Formula, Space group, Functional, Heat of formation [eV/atom]
Sn₂GeSe₄, #12, DFT-LDA, -0.26
Sc₅YS₆, #12, r2SCAN+SOC, -2.16
W₄TaTi, #65, GGA-PBEsol, -0.10
disilver hydrogen phosphate (Ag₂HPO₄), #151, r2SCAN meta-GGA, -1.36